{"formula": "low-density amorphous structure of InGaZnO4 at 5.53 grams per cubic centimetre", "case": "Ga atom (bonded to 4 O at 1.76 to 1.93 Å), melt-quench model no. 7, without defects", "xc": "HSE06 on r2SCAN geometries", "remark": "such values missed their lab check; a learned potential made the glass", "nuclear quadrupole coupling constant C_Q of ⁷¹Ga [MHz]": -28.6}